DFT results

Formula; Symmetry; Case; Method; Remark; Result
51R-SiC; R3m; biaxial ε∥ = +0.5%, (0001) plane; r²SCAN; -; "energy relative to the unstrained cell 0.960 meV/atom; mean in-plane stress, positive in tension 3.064 GPa"
ordered Ba0.5Sr0.5HfO3; P4/mmm; [001]–[110] shear strain: +6.75%; SevenNet-l3i5 (machine-learned potential); -; "energy relative to the unstrained cell 17.08 meV/atom; shear stress 5.615 GPa"
ordered In0.4Ga0.6As; Imm2; (001) biaxial strain, ε∥ = -2.4%, ε⊥ = 0; DFT-LDA; -; "energy relative to the unstrained cell 13.72 meV/atom; mean in-plane stress, positive in tension -3.999 GPa"
In5Sb4Bi; R3m; biaxial ε∥ = +2.4%, (0001) plane; PET-OMat-S+D3(BJ) (machine-learned potential); -; "energy relative to the unstrained cell 10.15 meV/atom; mean in-plane stress, positive in tension 1.788 GPa"
PtPdNi2Ge4; Pm; -0.75% uniaxial strain along [010]; PET-OMat-S (machine-learned potential); -; "energy relative to the unstrained cell 0.185 meV/atom; uniaxial stress, positive in tension -0.495 GPa"
InN; F-43m; (001) biaxial strain, ε∥ = -4.5%, ε⊥ = 0; r²SCAN; -; "energy relative to the unstrained cell 66.47 meV/atom; mean in-plane stress, positive in tension -16.28 GPa"
ordered Sn0.5Ge0.25Si0.25O2; I-4; biaxial ε∥ = +1.6%, (110) plane; rigid-ion Morse (force field); -; "energy relative to the unstrained cell 2.570 meV/atom; mean in-plane stress, positive in tension 3.031 GPa"
Nb4C3; R-3m; -1.5% uniaxial strain along [11-20]; MACE-MPA-0 (machine-learned potential); doubtful: the cells may differ in a second way, such as a distortion that only some of them made, so their differences needn't come from the stated change; "energy relative to the unstrained cell 2.317 meV/atom; uniaxial stress, positive in tension -4.871 GPa"
Ga4Al2SbPAs4; C2; (001) biaxial strain, ε∥ = +2%, ε⊥ = 0; GFN1-xTB (tight binding); -; "energy relative to the unstrained cell 7.547 meV/atom; mean in-plane stress, positive in tension 2.429 GPa"
ordered Cd0.25Zn0.75O; Pm; +2% uniaxial strain parallel to [010]; MACE-MPA-0 (machine-learned potential); -; "energy relative to the unstrained cell 1.545 meV/atom; uniaxial stress, positive in tension 1.845 GPa"
ordered Ga0.2Al0.8Sb; R3m; biaxial ε∥ = -0.75%, (0001) plane; PET-OMAD-S (machine-learned potential); -; "energy relative to the unstrained cell 1.078 meV/atom; mean in-plane stress, positive in tension -0.824 GPa"
LiAgTa2O6; R3; (0001) biaxial strain, ε∥ = -1.5%, ε⊥ = 0; MACE-MPA-0 (machine-learned potential); -; "energy relative to the unstrained cell 5.064 meV/atom; mean in-plane stress, positive in tension -4.804 GPa"
ordered PdNiGe0.5Si1.5; Pm; biaxial ε∥ = -3.6%, (010) plane; GGA-PBE; doubtful; energy relative to the unstrained cell 12.80 meV/atom
W4S3Se5; Cm; +3% uniaxial strain along [010], other dimensions held; PBE+D3(BJ); -; "energy relative to the unstrained cell 10.42 meV/atom; uniaxial stress, positive in tension 5.852 GPa"
YScGaN3; Imm2; biaxial ε∥ = +1.5%, (001) plane; MACE-MPA-0+D3(BJ) (machine-learned potential); -; "energy relative to the unstrained cell 6.108 meV/atom; mean in-plane stress, positive in tension 5.429 GPa"
ZrNb7; P2/m; (100) biaxial strain, ε∥ = -2.25%, ε⊥ = 0; GGA-PBEsol; doubtful; energy relative to the unstrained cell 21.20 meV/atom